First-principles data

Within rev-vdW-DF2, La$_6$GeTe$_5$ in P$\bar{3}$m1, trigonal is found to have a density of 6.46 g/cm^3, an E$_{hull}$ (compound itself excluded from the hull) of 27 meV/atom and a D(E$_F$) of 0.58 per eV per atom.

FeSb$_2$ in Pnnm, orthorhombic was studied in DFT-r2SCAN, where its density equals 7.84 g/cm^3, its E$_{hull}$ (compound itself excluded from the hull) equals 74 meV/atom, its cohesive energy of the solid equals 3.18 eV atom⁻¹ and its D(E$_F$) equals 0.29 per eV per atom. As measured, it has a density of 8.27 g/cm³ (marcasite, from X-ray cell).